Calculated properties

We ran r2SCAN with spin–orbit coupling + Boltzmann transport with a constant mean free path on RbAu₄In₆ (P6̄m2) (relaxed using the r2SCAN functional) (remark: the same calculation in r2SCAN missed its lab check) and found that its ordinary Hall coefficient R0 at 295 K in a weak field parallel to a (negative for electron-like carriers) is 1.95 ×10⁻¹⁰ m³/C, its low-field ordinary Hall coefficient RH at 295 K for B ∥ c is 6.47 ×10⁻¹⁰ m³/C and its ordinary ⟨RH⟩ (295 K, B → 0, orientation average) is 3.46 ×10⁻¹⁰ m³/C.
We ran LAK ΔSCF on r2SCAN geometries on an O atom (bonded to 2 Hf at 1.96 to 2.00 Å and 1 Ti at 2.05 Å; 2.9 Å from the defect's centre; 2.0 Å into the monoclinic HfO2(010) from the electrode's outer plane) at O on N's site (in the electrode's outer plane) in a stack of monoclinic HfO₂(010) slab contacted on both sides by TiN(001) (remark: atoms' shifts narrowly missed their lab check; one small model of the interface; the stack has a lower, rebuilt form) and found that its ΔBE (O 1s, same atom, with defect minus without) is 0.08 eV.
When the transition state of the gas-phase ligand exchange WF6 + AlH3 → WHF5 + AlH2F (singlet path, step 1 of 2) is calculated with ωB97X-D3(BJ), the r_W–F (bond cleaved in the reaction) is 1.94 Å, the W-F Mayer bond order (bond broken by the reaction) is 0.71, the r_Al–H (bond cleaved in the reaction) is 1.60 Å, the Al-H Mayer bond order (bond broken by the reaction) is 0.84, the W–H distance (bond formed in the reaction) is 2.90 Å and the MBO(W–H) for the bond formed during the reaction is 0.13.
When the elementary step *Zn(C₂H₅)₂F + *MoOF₃ → *MoO(C₂H₅)F₃ + *Zn(C₂H₅)F on the Mo(110) surface is calculated with harmonic transition-state theory on RPBE//rev-vdW-DF2 (remark: the barrier may be far too high, as the path may not begin at the reactant's lowest pose; only an estimate, as no saddle converged), the log₁₀(k_−1/s⁻¹), reverse step, per site with θ = 1 for each reacting adsorbate, T = 300 °C is 4.4.